Simulation summary

With PBEsol ΔSCF on r2SCAN+rVV10 geometries, we obtain for a C atom (in a molecule with no bond to the surface; bonded to 3 H and C; one of 3 alike) of intact adsorbed dicobalt hexacarbonyl tert-butylacetylene on am-SiO2 with a surface OH concentration of 4.1 per nm² (areal coverage of 0.69 per square nanometer) (remark: not checked against measurements; one small patch, and a learned potential made the glass; the surface is metastable, as it has a lower form) a core-level C 1s binding-energy shift (relative to C bonded to 3 H and C in gaseous CCTBA) of -1.25 eV.

Calculations on a C atom (in C14H16Ru; bonded to 3 H and C; one of 2 alike) of reacted Ru(EtCp)2 (split into C14H16Ru (on Ru) and 2 × H (on Ru)) on uncovered (0001) face of ruthenium (areal coverage of 0.99 per square nanometer) with r2SCAN ΔSCF on r2SCAN+rVV10 geometries (remark: not checked against measurements; other products may be lower; the hole is probably overscreened in this small cell; a charge-transfer final state, so the main line may lie higher) yield a core-level C 1s binding-energy shift (relative to C bonded to 3 H and C in gaseous Ru(EtCp)2, after adding the adsorbate-free surface's work function) of 0.19 eV and a final-state (screening) part of the C 1s shift (relative to C bonded to 3 H and C in gaseous Ru(EtCp)2, after adding the adsorbate-free surface's work function) of -1.35 eV.